Simulation summary

[GFN1-xTB (tight binding)] trigonal Ge₆SiC (#156), +0.75% equibiaxial strain in (0001) (remark: without LO-TO splitting): top optical phonon = 540 cm⁻¹
[r2SCAN meta-GGA] rhombohedral Mg₄RhPd₂Au (#166), under uniaxial strain of +2% in the [0001] direction: mean transverse strain = -0.473 %
[DD-PBE0] orthorhombic Ca₂MgPAs (#36), +2.4% biaxial strain in (010), no Poisson relaxation: computed smallest direct gap = 2.264 eV
[DFT (PBEsol)] stannite Cu₂CdSiTe₄, under uniaxial strain of -2% in the [100] direction: volume = 27.1 Å³ per atom
[DFT-LDA] monoclinic GeBiTe₂Se (#5): lowest optical phonon at the zone centre (negative if imaginary) = 21.41 cm⁻¹
[DFT (PBEsol)] orthorhombic ScGaN₂ (#26): density = 4.674 g/cm³, mean distance to the nearest neighbour = 1.978 Å, lattice constant a = 3.351 Å, lattice constant b = 5.922 Å, lattice constant c = 5.109 Å, mean distance from the Ga site to its 4 nearest neighbours = 1.967 Å
[r²SCANh] orthorhombic InAl₄P₅ (#44), strained +2.25% in shear between [100] and [001]: computed smallest direct gap = 2.219 eV
[HSE06 hybrid DFT] tetragonal Ir₂CuAl (#99): lowest optical phonon at the zone centre (negative if imaginary) = 103.6 cm⁻¹